{"compound": "cubic Al2 Pt1", "space_group": "Fm-3m", "system": "fluorite lattice, [100] tensile loading under constant 8 GPa hydrostatic confinement, all other strains free to relax, stress and strain as increments from the hydrostatic preload", "method": "r2SCAN", "remark": "past the first instability in r2SCAN", "transverse strain along [010] at 55% tensile strain [%]": -13.9, "transverse strain along [010] at 57.5% tensile strain [%]": -14.2, "transverse strain along [010] at 60% tensile strain [%]": -14.5, "transverse strain along [010] at 62.5% tensile strain [%]": -14.9, "transverse strain along [010] at 65% tensile strain [%]": -15.3}
{"compound": "hexagonal B2 Ti1", "space_group": "P6/mmm", "system": "AlB₂-type, uniaxial tension along [10-10], other stress components relaxed", "method": "r2SCAN", "transverse strain along [-12-10] at 15% tensile strain [%]": -0.9, "transverse strain along [-12-10] at 16.2% tensile strain [%]": -1.0, "transverse strain along [-12-10] at 17.5% tensile strain [%]": -1.0}
{"compound": "hexagonal O1 Zn1", "space_group": "P6₃mc", "system": "hexagonal wurtzite, hydrostatic pressure held at 4 GPa, stretched along [2-1-10], other stresses kept at their hydrostatic values, stress and strain zeroed after pressurization", "method": "r2SCAN", "lateral strain normal to both the tensile axis and [0001] at 15% elongation [%]": -9.1, "lateral strain normal to both the tensile axis and [0001] at 15.4% elongation [%]": -9.4, "lateral strain normal to both the tensile axis and [0001] at 15.8% elongation [%]": -9.8, "lateral strain normal to both the tensile axis and [0001] at 17.5% elongation [%]": -11.1}
{"compound": "cubic N1 Zr1", "space_group": "Fm-3m", "system": "tensile loading in the [111] direction, uniaxial stress state", "method": "r2SCAN", "lateral strain normal to both the tensile axis and [1-10] at 1% elongation [%]": -0.3, "lateral strain normal to both the tensile axis and [1-10] at 2.5% elongation [%]": -0.7, "lateral strain normal to both the tensile axis and [1-10] at 5% elongation [%]": -1.3, "lateral strain normal to both the tensile axis and [1-10] at 7.5% elongation [%]": -1.9, "lateral strain normal to both the tensile axis and [1-10] at 10% elongation [%]": -2.4, "lateral strain normal to both the tensile axis and [1-10] at 12.5% elongation [%]": -2.8}
{"compound": "Ti2AlN", "space_group": "P63/mmc", "system": "MAX-phase structure, in tension along [2-1-10], other stresses relaxed", "method": "r2SCAN", "lateral strain normal to both the tensile axis and [0001] at 15% elongation [%]": -1.9, "lateral strain normal to both the tensile axis and [0001] at 17.5% elongation [%]": -2.4}
{"compound": "Si", "space_group": "Fd-3m", "system": "ordered alloy with S on 1 of 16 Si sites, cell formula Si₁₅S, SG R3m, charge 0, tensile axis [111], other σij = 0", "method": "r2SCAN", "remark": "the cell distorts with no load, and only one orientation of that was followed; a metastable form, as the cell has a lower one with no load", "transverse strain along [1-10] at 15% tensile strain [%]": -2.0, "transverse strain along [1-10] at 16.5% tensile strain [%]": -2.0, "transverse strain along [1-10] at 17.5% tensile strain [%]": -2.1, "transverse strain along [1-10] at 18.8% tensile strain [%]": -2.0, "transverse strain along [1-10] at 20% tensile strain [%]": -2.0}
{"compound": "orthorhombic N2 O1 Si2", "space_group": "Cmc2₁", "system": "sinoite structure, c < b < a convention, loaded in tension along [100], lateral stresses free to relax", "method": "r2SCAN", "remark": "past the first instability in r2SCAN", "lateral strain normal to both the tensile axis and [010] at 30% elongation [%]": -3.7, "lateral strain normal to both the tensile axis and [010] at 31.7% elongation [%]": -4.1, "lateral strain normal to both the tensile axis and [010] at 32.5% elongation [%]": -4.0, "lateral strain normal to both the tensile axis and [010] at 33.1% elongation [%]": -4.0}
{"compound": "ZnTe", "space_group": "F-43m", "system": "in tension along [110], other stresses relaxed", "method": "r2SCAN", "lateral strain normal to both the tensile axis and [001] at 1% elongation [%]": 0.0, "lateral strain normal to both the tensile axis and [001] at 2.5% elongation [%]": 0.0, "lateral strain normal to both the tensile axis and [001] at 5% elongation [%]": 0.0, "lateral strain normal to both the tensile axis and [001] at 7.5% elongation [%]": 0.1, "lateral strain normal to both the tensile axis and [001] at 10% elongation [%]": 0.1, "lateral strain normal to both the tensile axis and [001] at 12.5% elongation [%]": 0.3}
{"compound": "cubic Cd1 Se1", "space_group": "F-43m", "system": "tensile loading in the [100] direction, uniaxial stress state", "method": "r2SCAN", "transverse strain along [010] at 15% tensile strain [%]": -5.7, "transverse strain along [010] at 17.5% tensile strain [%]": -6.5, "transverse strain along [010] at 20% tensile strain [%]": -7.3, "transverse strain along [010] at 22.5% tensile strain [%]": -7.9, "transverse strain along [010] at 25% tensile strain [%]": -8.6}
{"compound": "orthorhombic Si2 Zr1", "space_group": "Cmcm", "system": "C49 structure with c < a < b, stretched along [010], all other stresses fully relaxed", "method": "r2SCAN", "transverse strain along [100] at 1% tensile strain [%]": -0.3, "transverse strain along [100] at 2.5% tensile strain [%]": -0.6, "transverse strain along [100] at 5% tensile strain [%]": -1.2, "transverse strain along [100] at 7.5% tensile strain [%]": -1.8, "transverse strain along [100] at 10% tensile strain [%]": -2.3, "transverse strain along [100] at 12.5% tensile strain [%]": -2.7}
{"compound": "Ge", "space_group": "Fd-3m", "system": "ordered alloy with Bi on 1 of 16 Ge sites, cell formula Ge₁₅Bi, SG F-43m, charge 0, tensile axis [111], other σij = 0", "method": "r2SCAN", "remark": "the structure may change to another form before the highest stress", "transverse strain along [1-10] at 12.5% tensile strain [%]": -1.5, "transverse strain along [1-10] at 15% tensile strain [%]": -2.1, "transverse strain along [1-10] at 17.5% tensile strain [%]": -2.2, "transverse strain along [1-10] at 18.8% tensile strain [%]": -2.3, "transverse strain along [1-10] at 20% tensile strain [%]": -2.3}
{"compound": "trigonal Al3 Ni2", "space_group": "P-3m1", "system": "D5₁₃, tension along [10-10] with the transverse and shear stresses relaxed to zero", "method": "r2SCAN", "transverse strain along [-12-10] at 15% tensile strain [%]": -5.6, "transverse strain along [-12-10] at 17.5% tensile strain [%]": -6.8, "transverse strain along [-12-10] at 20% tensile strain [%]": -8.2, "transverse strain along [-12-10] at 22.5% tensile strain [%]": -9.9}
{"compound": "W", "space_group": "Pm-3n", "system": "A15 structure, in tension along [110], other stresses relaxed", "method": "r2SCAN", "remark": "past the first instability in r2SCAN", "lateral strain normal to both the tensile axis and [001] at 17.5% elongation [%]": -7.1, "lateral strain normal to both the tensile axis and [001] at 20% elongation [%]": -8.1, "lateral strain normal to both the tensile axis and [001] at 22.5% elongation [%]": -9.2, "lateral strain normal to both the tensile axis and [001] at 25% elongation [%]": -10.5}
{"compound": "cubic Ni3 Si1", "space_group": "Pm-3m", "system": "L12, pulled along [100], free to relax laterally and in shear", "method": "r2SCAN", "remark": "run without spin, though a magnetic state lies lower at the highest stress", "transverse strain along [010] at 1% tensile strain [%]": -0.3, "transverse strain along [010] at 2.5% tensile strain [%]": -0.8}
{"compound": "cubic Co1 Si1", "space_group": "P2₁3", "system": "B20 structure, uniaxial tension along [110]", "method": "r2SCAN", "transverse strain along [001] at 13.2% tensile strain [%]": -3.1, "transverse strain along [001] at 15% tensile strain [%]": -3.4}
{"compound": "SiC", "space_group": "F-43m", "system": "under a constant hydrostatic pressure of 4 GPa, in tension along [100], other stresses relaxed, stress and strain counted from the hydrostatic state", "method": "r2SCAN", "lateral strain normal to both the tensile axis and [010] at 15% elongation [%]": -2.4, "lateral strain normal to both the tensile axis and [010] at 17.5% elongation [%]": -2.5, "lateral strain normal to both the tensile axis and [010] at 20% elongation [%]": -2.6, "lateral strain normal to both the tensile axis and [010] at 22.5% elongation [%]": -2.6, "lateral strain normal to both the tensile axis and [010] at 25% elongation [%]": -2.5, "lateral strain normal to both the tensile axis and [010] at 27.5% elongation [%]": -2.4}